Simulation summary

* Ce2Fe12Co5 (#166): r2SCAN net spin moment 1.99 μB/atom
* Cr(PO4)F (#15): r2SCAN+U net spin moment 0.29 μB/atom
* NbRhSb (F-43m): r2SCAN net spin moment 0.33 μB/atom
* CaCuGe2O6 (#15): r2SCAN net spin moment 0.10 μB/atom
* Cr5Ir6Si (#71): r2SCAN net spin moment 0.00 μB/atom
* V4CrFe (#12): r2SCAN net spin moment 0.00 μB/atom
* Fe3Ge2O8 (P21/c): r2SCAN+U net spin moment 0.31 μB/atom
* Y2CoIrAl (Imm2): r2SCAN net spin moment 0.20 μB/atom
* Ra2CaPuO6 (#12): r2SCAN net spin moment 0.00 μB/atom
* C12H24CoN18O10 (P-1): r2SCAN+rVV10 net spin moment 0.05 μB/atom
* Gd2TeS2 (#164): r2SCAN+rVV10 net spin moment 0.00 μB/atom
* TiNb3Ru4 (#123): r2SCAN net spin moment 0.00 μB/atom
* Rb2Pu3ZrO12 (Cm): r2SCAN net spin moment 0.33 μB/atom
* WCrAl (P3m1): r2SCAN net spin moment 0.00 μB/atom
* CsNpPo2 (#194): r2SCAN+rVV10 net spin moment 0.00 μB/atom
* AmS2Cl2 (#12): r2SCAN+rVV10 net spin moment 0.00 μB/atom
* Sc6MnAs2 (#189): r2SCAN net spin moment 0.17 μB/atom
* FePd5Pt2 (Pbam): r2SCAN net spin moment 0.72 μB/atom
* Ba3Ti2O6 (I4/mmm): r2SCAN+U net spin moment 0.13 μB/atom
* Sr2Cu(HSeO3)2(SeO3)2 (#2): r2SCAN net spin moment 0.00 μB/atom
* Fe6GeB2 (#71): r2SCAN net spin moment 1.59 μB/atom
* FeRhGa2 (#123): r2SCAN net spin moment 0.00 μB/atom
* Rb2PuI4Cl2 (#2): r2SCAN+rVV10 net spin moment 0.00 μB/atom
* Tl3La2UTe6 (#12): r2SCAN+rVV10 net spin moment 0.00 μB/atom
* TiVZn6 (#123): r2SCAN net spin moment 0.00 μB/atom
* Ni4PdPt3 (#123): r2SCAN net spin moment 0.60 μB/atom
* Fr2ZnF6 (Fm-3m): r2SCAN net spin moment 0.00 μB/atom
* RbCaTiF6 (Imma): r2SCAN+U net spin moment 0.11 μB/atom
* La2CoPtGe4 (#38): r2SCAN net spin moment 0.00 μB/atom
* WCrAsO (#129): r2SCAN net spin moment 0.00 μB/atom
* ordered Sc3Hf1.5Zr0.5 (#11): r2SCAN net spin moment 0.00 μB/atom
* C15 YbIr2: r2SCAN net spin moment 0.00 μB/atom